[HSE06 ΔSCF on r2SCAN+rVV10 geometries] hydroxylated monoclinic HfO2(-111), with 2.3 terminal OH and 2.3 bridging OH per nm², C atom (in C7H9Ru; bonded to H, 2 C and Ru; one of 4 alike) of the adsorbed product of the step O-H* + Ru(EtCp)(dmpd) → O-Ru(EtCp)* + Hdmpd (dmpd = 2,4-dimethylpentadienyl), coverage 0.76 per nm² (remark: not checked against measurements; the product may have lower forms): core-level C 1s binding-energy shift (relative to C bonded to H, 2 C and Ru in gaseous Ru(EtCp)(dmpd), C-C 1.43 Å, C-Ru 2.22 Å) = 0.13 eV
[r2SCAN ΔSCF on r2SCAN+rVV10 geometries] (101) surface of α-cristobalite SiO₂ with a single-silanol density of 4.9 nm⁻², C atom (in C5H5Mn; bonded to H, 2 C and Mn; one of 5 alike) of the adsorbed product of the step O-H* + MnCp2 → O-Mn(C5H5)* + CpH, 0.61 nm⁻² coverage (remark: not checked against measurements; the product may have lower forms): core-level C 1s binding-energy shift (relative to C bonded to 4 H in gaseous CH4) = -1.13 eV, initial-state part of the C 1s shift (relative to C bonded to 4 H in gaseous CH4) = 0.89 eV, final-state (screening) part of the C 1s shift (relative to C bonded to 4 H in gaseous CH4) = -2.02 eV
[r2SCAN ΔSCF on r2SCAN+rVV10 geometries] hydroxylated wurtzite ZnO(10-10), with 3.0 terminal OH, 3.0 bridging OH and 3.0 H2O per nm², C atom (in C4H10AlO; bonded to H, O and 2 C) of the adsorbed product of the step O-H* + AlMe2(OiPr) → O-AlMe(OiPr)* + CH4, coverage 0.75 per nm² (remark: not checked against measurements; the product may have lower forms): core-level C 1s binding-energy shift (relative to C bonded to H, O and 2 C in gaseous AlMe2(OiPr)) = -0.95 eV, initial-state part of the C 1s shift (relative to C bonded to H, O and 2 C in gaseous AlMe2(OiPr)) = 0.14 eV, final-state (screening) part of the C 1s shift (relative to C bonded to H, O and 2 C in gaseous AlMe2(OiPr)) = -1.09 eV
[PBEsol ΔSCF on r2SCAN+rVV10 geometries] Ru(0001)-p(2×2)-O (θ = 1/4, hcp sites), C atom (bonded to O and Cr, and to 3 Ru of the surface; one of 3 alike) of intact adsorbed Cr(CO)6, 0.99 nm⁻² coverage (remark: not checked against measurements; at best metastable, as a reacted form is lower): core-level C 1s binding-energy shift (relative to C bonded to O and Cr in gaseous Cr(CO)6, after adding the adsorbate-free surface's work function) = -2.67 eV
[HSE06 ΔSCF on r2SCAN+rVV10 geometries] hydroxyl-terminated α-Al₂O₃(0001) at a bridging OH coverage of 15.3 nm⁻², C atom (in C8H17Cu2N2; bonded to 3 H and C; C-C 1.51 Å) of the adsorbed product of the step O-H* + [Cu(iPr-amd)]2 → O-Cu2(iPr-amd)* + HiPr-amd (iPr-amd = N,N'-diisopropylacetamidinato), 0.73 nm⁻² coverage (remark: not checked against measurements; the product may have lower forms): core-level C 1s binding-energy shift (relative to C bonded to 3 H and C in gaseous [Cu(iPr-amd)]2, C-C 1.53 Å) = 0.03 eV
[PBEsol ΔSCF on r2SCAN+rVV10 geometries] beta-Si₃N₄ (0001) (clean surface), C atom (bonded to 2 O, and to N of the surface) of intact adsorbed CO2, 0.67 nm⁻² coverage (remark: not checked against measurements; the surface is metastable, as it has a lower form; less sure, as electrons probably drifted into a level that the hole pulls down): core-level C 1s binding-energy shift (relative to C bonded to 2 O in gaseous CO2) = -1.99 eV